[a fit to the RPA's screening (on r2SCAN's bands)] orthorhombic Mg₂CdSeS₂ (No. 36): inverse range of the screening = 1.19 Å⁻¹
[r2SCAN] monoclinic Sc₃S₄ (No. 12), (311̄) surface: work function = 3.65 eV
[HSE06] Zn2GaPN4 (I-4): computed least direct gap = 4.41 eV, density = 5.62 g/cm³, energy above competing phases = 15 meV/atom
[r2SCAN, against HSE06's band edges] Sr2Al2O5 (Ima2), interstitial O: defect's deepest level, from the nearer band edge = 1.49 eV
[r2SCAN] HfMn6Ga2Sn4 (P6/mmm): net moment = 1.57 μB/atom
[r2SCAN] monoclinic tantalum(IV) oxide (No. 14), neutral O vacancy: change of the net moment by a vacancy = 0.00 μB
[r2SCAN] rhombohedral MgZrN₂ (No. 166): volume = 11.5 Å³/atom
[RPBE] monoclinic BaPd₂SnSb (No. 11), (112̄) surface: adsorption energy of H by RPBE = 0.14 eV, adsorption energy of S by RPBE = -1.08 eV, adsorption energy of H less that of S by RPBE = 1.22 eV
[r2SCAN+rVV10] rock-salt LaSb (Fm-3m): net moment = 0.00 μB/atom
[r2SCAN+U] MgFeSiO4 (Pnma): largest atomic moment = 3.46 μB, magnetisation = 0.00 T, lead of parallel spins over the best other order = -13 meV per magnetic atom
[r2SCAN+rVV10] tetragonal Pb₅Bi₃ (No. 140), (101) surface (remark: perhaps lowered by a distortion): surface energy = 0.45 J/m2
[HSE06] orthorhombic BeB₂C₂ (No. 59): energy of formation = -0.13 eV/atom
[r2SCAN+rVV10] half-Heusler MgNiSb (No. 216): shear modulus = 52 GPa, Young's modulus = 132 GPa
[r2SCAN] rhombohedral perovskite LaCuO₃: largest atomic moment = 0.71 μB, magnetisation = 0.00 T, lead of parallel spins over the best other order = -90 meV per magnetic atom
[r2SCAN+rVV10] LiGa3As2Se2 (P-4m2): mean surface energy of the equilibrium shape = 0.71 J/m², flatness of the equilibrium shape = 1.53, elongation of the equilibrium shape = 1, sphericity of the equilibrium shape = 0.904, formation energy of a 5 nm particle = -0.595 eV per atom
[r2SCAN+rVV10] orthorhombic MnNiSi: density = 6.62 g/cm³, energy above competing phases = -70 meV/atom, cohesive energy = 4.94 eV/atom, states at Fermi level = 0.22 per eV per atom
[DD-RSH-CAM with spin-orbit coupling] tetragonal Ag₂BeGeSe₄ (No. 82): computed excess of the least direct gap over the band gap by DD-RSH-CAM = 0.01 eV
[RPBE] shandite-type Pd₃Tl₂S₂, (0001) surface (remark: relaxed again to a volume 10% larger than its try's): adsorption energy of H by RPBE = 0.25 eV, adsorption energy of OH by RPBE = 0.81 eV, adsorption energy of H less that of OH by RPBE = -0.56 eV
[r2SCAN] tetragonal CaAl₄ (No. 139), (110) surface: work function = 3.93 eV
[r2SCAN+U] antipovite (Cu₅O₂(PO₄)₂), (111) surface: ionization energy = 7.70 eV
[r2SCAN] PdSb2 (Pa-3), (100) surface: work function = 4.57 eV
[r2SCAN+rVV10] monoclinic Sc₃AsTe₃ (No. 11): volume = 26.7 Å³/atom
[r2SCAN] monoclinic Hf₃Zr₂N₄ (No. 12), dilute limit of La doping: heat of solution of La = 1.73 eV, heat of solution of La at saturation = 1.73 eV, change of volume by one atom of La = 9.0 Å³
[r2SCAN] cubic NiCu₃ (No. 221): bulk modulus = 179 GPa
[HSE06 (on a learned potential's structures, which DFT didn't relax again where its forces were small, with any size correction from that potential's own relaxations, and in HSE06's lattice)] α-calcium zinc phosphate: migration barrier for interstitial H in all three directions, by HSE06 = 0.862 eV
[B3LYP] Si7C (P-43m): energy of formation = 0.22 eV/atom
[G0W0 with spin-orbit coupling] orthorhombic strontium selenogallate (No. 66): computed band gap = 3.35 eV
[derived from HSE06, and from the study of self-trapping (r2SCAN, with the carrier's self-interaction removed), with any spin-orbit correction] tetragonal Mg₂GeSiN₄ (No. 82): computed band gap, with any spin-orbit shift, less the depth of the self-trapped hole's level = 3.95 eV
[r2SCAN] trigonal CuNb₂CS₂ (No. 156): density = 6.13 g/cm³, energy above competing phases = 36 meV/atom, cohesive energy = 5.90 eV/atom, states at Fermi level = 0.25 per eV per atom
[r2SCAN+rVV10] monoclinic NiCrTe₄ (No. 12): net moment = 0.00 μB/atom
[r2SCAN] TbRuGa3 (Pm-3m), (211) surface (remark: perhaps lowered by a distortion): surface energy = 1.54 J/m2
[HSE06] monoclinic TlSbCl₄ (No. 14): computed band gap = 4.18 eV